With SevenNet-0 (machine-learned potential), we obtain for a neutral Si vacancy in willemite-II Si3N4 (I-43d) (28-atom cell, Si-rich) a defect formation enthalpy ΔH_f of 10.13 eV.
Calculations on GaAl4As5 (Imm2, no. 44) with HSE06@PBE yield a calculated VBM–CBM gap of 2.11 eV.
With SevenNet-0 (machine-learned potential), we obtain for MnNi2Pd3Ge3 (Amm2, no. 38) a ΔH_f of -0.33 eV per atom.
With DFT (LDA), we obtain for an atomically thin sheet of FeOCl-type titanium nitride iodide (1 layer) a ΔH_f of -1.61 eV per atom.
Calculations on SnGeS4 (P3m1) with MS2 (remark: doubtful: it includes the strain energy of another functional's geometry) yield a ΔH_f of -0.38 eV per atom.
With MACE-MPA-0+D3(BJ) (machine-learned potential), we obtain for NbWReS6 (Cm, no. 8) (remark: without LO-TO splitting) a highest-frequency Γ mode without LO–TO splitting of 409 cm^-1.
With r2SCAN+D4, we obtain for an atomically thin sheet of In6Ga2Se3S5 (remark: doubtful) an IP of 6.53 eV.
Calculations on K4Mg4Sb3As (I4mm, no. 107) with DFT (LDA) yield an atomic volume of 28.8 Å³/atom.
With AM05, we obtain for a neutral Al vacancy (V_Al) (site 2 of 5) in TiNb2Al9 (C2/m, no. 12) (36-atom cell) an electronic density of states near the Fermi level (within about 0.4 eV) of 0.404 states/eV per atom.
Calculations on PbSiGe2 (R3m, no. 160) with DFT-PBE yield an atomic volume of 27.3 Å³/atom.
Calculations on BaPtSi3(100) (I4mm, no. 107) (4.4 Å film) with DFT (r2SCAN) yield a work function Φ of 3.42 eV.
With DFT (r2SCAN), we obtain for Mo3Ag2 (C2/m) an a-axis lattice constant of 13.51 angstrom, a b of 4.525 angstrom, a cell parameter along the c axis of 2.624 angstrom, a theoretical density of 10.43 g/cc, an average nearest-neighbor distance ⟨d_NN⟩ of 2.624 angstrom and a β (conventional cell) of 90.25 deg.